- wurtzite aluminum nitride, Zr replacing Al paired with Zn replacing Al, charge +1, spin 1/2, about Cs symmetry, nucleus: Al with 4 N at 1.87 to 1.90 Å, 1.9 Å from the atom with the most spin, mean of 2 alike: r2SCAN on HSE06 geometries (remark: the isotropic part lacks core polarization) isotropic ²⁷Al HFCC -21.4 MHz, axial part b of the aluminum-27 hyperfine interaction (A∥ = A_iso + 2b) 0.68 MHz
- θ-Al2O3 in C2/m, N on O's site next to a vacancy of O, charge 0, spin 1/2, on the O site with 3 Al at a mean 1.83 Å and the O site with 4 Al at a mean 1.93 Å, about Cs symmetry, nucleus: Al with 4 O at 1.87 to 1.95 Å and 1 N at 1.89 Å, 3.43 Å from the atom with the most spin, mean of 2 alike: HSE06 (remark: this charge is never the stable one; the isotropic part lacks core polarization) isotropic ²⁷Al HFCC 5.16 MHz, axial part b of the aluminum-27 hyperfine interaction (A∥ = A_iso + 2b) 3.87 MHz
- HZO (HfZrO4) in Pc, No. 7, Al replacing Zr paired with Al replacing Zr, polar orthorhombic phase, Hf and Zr in alternate (001) planes, charge -1, spin 1/2, about C1 symmetry, nucleus: Al with 5 O at 1.86 to 2.20 Å, part of the defect, 2.74 Å from the atom with the most spin: PBEsol on HSE06 geometries (remark: this charge is never the stable one; the isotropic part lacks core polarization) isotropic ²⁷Al HFCC -4.23 MHz, axial part b of the aluminum-27 hyperfine interaction (A∥ = A_iso + 2b) 0.51 MHz